Simulation summary

At the r2SCAN+rVV10 level, the reaction Ge-H* + TiCl4 → Ge-Cl* + TiHCl3 (ligand's swap with surface hydrogen) on Ge(100)-(2×1)-H with singly H-terminated dimer atoms (lateral cell area of 1.28 nm²) shows a r(Ge-Cl), bond formed, in the product geometry of 2.19 Å.